DFT results

| crystal | symmetry | method | remark | formation energy per atom [eV per atom] |
|---|---|---|---|---|
| tetragonal C$_4$MoV$_5$ | No. 83 | SCAN | doubtful: it includes the strain energy of another functional's geometry | -0.30 |
| MgPdO3 | P63/mmc | MACE-MPA-0 (machine-learned potential) | - | -1.14 |
| monoclinic FeIO | No. 13 | rVV10 | - | -0.97 |
| rhombohedral Re$_3$S$_4$SnTe$_4$ | No. 160 | LDA | doubtful: it includes the strain energy of another functional's geometry | -0.36 |
| orthorhombic NiRu$_7$ | No. 47 | BEEF-vdW | doubtful: it includes the strain energy of another functional's geometry | 0.15 |
| tetragonal CoMgO$_2$ | No. 123 | HSE06 | not the ground state; doubtful: it includes the strain energy of another functional's geometry | -2.17 |
| orthorhombic MgPb$_2$S$_4$Sn | No. 25 | SevenNet-0 (machine-learned potential) | - | -0.68 |
| orthorhombic B$_4$CrY | No. 65 | revTPSS | doubtful: it includes the strain energy of another functional's geometry | -0.71 |